AlNO₄ in I-4 by SevenNet-l3i5 (machine-learned potential) -> average volume per atom 11.5 Å3/atom
TaWSe2Te2 in P3m1, neutral Ta interstitial, 24-atom cell by SCAN (remark: doubtful: the cells may differ in a second way, such as a distortion that only some of them made, so their differences needn't come from the stated change) -> density of states within about 0.4 eV of the Fermi energy 0.422 states/eV per atom
Na₃Ba₃BiP₂ in P-6 by SevenNet-l3i5 (machine-learned potential) -> transverse elastic wave velocity in the polycrystal 1.921 km/s, θ_D from the mean sound velocity 200.2 K
Ta₃Mn₃Sb₂ in Pmm2 by PBE -> density of states within about 0.4 eV of the Fermi energy 0.752 states/eV per atom, spin polarisation near the Fermi level 15.14 %, maximum local spin moment 2.381 Bohr magnetons